Simulation summary

Cd<sub>2</sub>SSe, sheet / GGA-PBE / mean in-plane Young's modulus of the sheet: 56.11 N/m
Co<sub>3</sub>Ag (Pmmm, No. 47) / MACE-MPA-0 (machine-learned potential) / bulk modulus: 147 GPa
HgSnCO (R3m, No. 160) / GGA-PBE / volume: 17 Å³ per atom
Hf<sub>2</sub>Pb<sub>3</sub>C<sub>3</sub>Sn<sub>2</sub> (R3m, No. 160) / r²SCAN / density of states within about 0.2 eV of the Fermi level: 0.466 states/eV per atom
WS<sub>2</sub>, sheet, +1% uniaxial strain along the shortest lattice vector / HSE / calculated smallest direct gap: 2.237 eV
ZrSn<sub>3</sub>S<sub>8</sub> (R-3m, No. 166), +1.2% [0001] uniaxial strain / GGA-PBEsol / volume: 23 Å³ per atom
TiSiO<sub>4</sub> (P6<sub>3</sub>mc, No. 186), biaxially strained by -0.5% in the (0001) plane / GGA-PBEsol / energy relative to the unstrained cell: 0.568 meV/atom / mean in-plane stress, positive in tension: -0.723 GPa
In2Ga3AlSb6 (P3m1) / SevenNet-0+D3(BJ) (machine-learned potential) (remark: without LO-TO splitting) / top optical phonon: 288 cm⁻¹
ThOs<sub>2</sub>B<sub>2</sub> (Fddd, No. 70), biaxially strained by +1.5% in the (010) plane / SevenNet-l3i5 (machine-learned potential) / volume: 16 Å³ per atom
NbWS<sub>4</sub> (P-6m2, No. 187), biaxially strained by +4.5% in the (0001) plane / PBE+D3(BJ) / lattice constant a: 3.372 Å / lattice constant c: 11.88 Å / density: 5.747 g/cm³ / mean distance to the nearest neighbour: 2.471 Å / shortest distance from W to its first shell of neighbours: 2.458 Å / longest distance from W to its first shell of neighbours: 2.458 Å
Sn<sub>3</sub>ZnO<sub>4</sub> (Pmm2, No. 25), -2.25% (001) biaxial strain, out-of-plane dimension fixed / PBE+D3(BJ) / energy relative to the unstrained cell: 9.364 meV/atom / mean in-plane stress, positive in tension: -3.729 GPa
MoO<sub>3</sub>, sheet, in-plane strain: +1.5%, biaxial / GGA-PBE / hole mass (harmonic mean over directions): 1.293 m_e / energy relative to the unstrained cell: 3.235 meV/atom / mean in-plane stress, positive in tension: 1.853 N/m